Computed values

Q: What does r2SCAN on r2SCAN+rVV10 geometries give for a surface Ru atom (bonded to H and 9 Ru; level with the adsorbate-free surface's top heavy atom; one of 2 alike) beside the adsorbed product of the step RuCp2 → C10H9Ru* + H* (RuCp2 dissociates at a C-H bond of a ring) on bare Ru(0001) surface (coverage 0.99 per nm²) (remark: the product may have lower forms)?
A: The net Bader charge of the ruthenium atom in the ground state is 0.00 e and the Bader charge of Ru with the core hole (hole charge included) is -0.28 e.

Task: estimate the r2SCAN on r2SCAN+rVV10 geometries result for a surface Ru atom (bonded to 6 Al and 4 Ru, and to Si of the adsorbate; 0.1 Å above the adsorbate-free surface's top heavy atom) beside intact adsorbed SiH3 on clean (110)-oriented RuAl surface (coverage 1.00 per nm²) (remark: partly dissociated, with a bond stretched by over 18%; at best metastable, as a reacted form is lower).
Answer: net Bader charge of the ruthenium atom in the ground state -1.61 e and Bader charge of Ru with the core hole (hole charge included) -1.49 e